{"compound": "Sc3O", "space_group": "P6322, #182", "method": "MACE-MPA-0 (machine-learned potential)", "bulk modulus B0 [GPa]": 97}
{"compound": "Ga4AlInN6", "space_group": "R3, #146", "method": "DFT-LDA", "remark": "doubtful: it includes the strain energy of another functional's geometry", "formation energy from the elements [eV per atom]": -0.77}
{"compound": "silicon tetrafluoride", "space_group": "C2/c, #15", "system": "using the GeF4 cell parameters", "method": "r2SCAN+D3(BJ)", "remark": "doubtful", "directionally averaged hole effective mass (harmonic mean) [m₀]": 6.965}
{"compound": "CuAu-ordered CuGaS2", "space_group": "P-4m2", "method": "GGA-PBEsol", "formation energy from the elements [eV per atom]": -0.61}
{"compound": "C14N2H6SeS", "space_group": "P1, #1", "method": "mTASK", "remark": "doubtful", "effective mass of electrons [m₀]": 0.40}
{"compound": "K2NiF4-type Ba2ZrO4", "method": "HSE", "elastic modulus C33 [GPa]": 196.0, "elastic modulus C44 [GPa]": 47.90, "νH": 0.279, "polycrystalline P-wave velocity [km/s]": 5.702, "transverse elastic wave velocity in the polycrystal [km/s]": 3.159, "Debye temperature (elastic) [K]": 409.0}
{"compound": "Cd3GeO", "space_group": "Pm-3m, #221", "system": "using the Ca3GeO cell parameters", "method": "GGA-PBEsol", "calculated energy band gap [eV]": 0.00}
{"compound": "Sr2HfPtO6", "space_group": "Fm-3m, #225", "system": "at 2.5 GPa", "method": "DD-RSH-CAM", "calculated smallest direct gap [eV]": 4.927, "median photon energy of the optical transitions [eV]": 10.55}
{"compound": "Ca2B2SiO7", "space_group": "P-421m", "system": "+2% uniaxial strain along [100], other dimensions held", "method": "GGA-PBEsol", "calculated energy band gap [eV]": 5.67}
{"compound": "ordered Nb3Mo0.25W0.75", "space_group": "I4/mmm, #139", "system": "-1% isotropic strain within the (001) plane", "method": "MACE-MPA-0 (machine-learned potential)", "V/N [Å³/atom]": 17.4}
{"compound": "TiMoCu4Ag2", "space_group": "P-4m2, #115", "method": "HSE", "DOS within ~0.2 eV of EF [states/eV per atom]": 0.392, "spin polarisation of the electronic states near the Fermi level [%]": -7.20, "largest on-site spin moment [μB]": 2.924}
{"compound": "Hf2TiVO8", "space_group": "Pmm2, #25", "method": "PET-OMat-S (machine-learned potential)", "V/N [Å³/atom]": 12.9}
{"compound": "TaPd7", "space_group": "Fm-3m, #225", "method": "r²SCAN", "V/N [Å³/atom]": 15.1}
{"compound": "MgZn2InGaO6", "space_group": "Pm, #6", "system": "+1% isotropic strain within the (001) plane", "method": "PBE0@PBE", "calculated smallest direct gap [eV]": 3.410}
{"compound": "As4SnS8", "space_group": "F-43m, #216", "system": "at 4.5 GPa", "method": "r²SCAN", "V/N [Å³/atom]": 21.8}
{"compound": "V2Se3SH2", "space_group": "Pm, #6", "method": "r2SCAN+D3(BJ)", "V/N [Å³/atom]": 14.5}